First-principles data

Al(CH$_{2}$CHCH$_{2}$)(CH$_{3}$) on Al-terminated NiAl(100) was studied in optB88-vdW//rev-vdW-DF2 (remark: the same calculation in rev-vdW-DF2 missed its lab check; some starts fell apart, so it may be short-lived), where its reaction energy of formation from solid aluminum, gaseous CH$_{4}$ and gaseous H$_{2}$ equals 1.60 eV.